Calculated properties

HISS predicts that Cu3Au-type Ni3Pt has an electronic density of states near the Fermi level (within about 0.4 eV) of 0.292 states/eV per atom, a spin polarization around the Fermi energy of -23.12 % and a largest atomic spin magnetic moment of 0.954 μB.
r2SCAN+D3(BJ)-ATM predicts that a (010) slab of monoclinic Li3TaO4 (lithium orthotantalate) in C2/m (4.6 Å film) has a specific surface energy of 2.25 J m-2.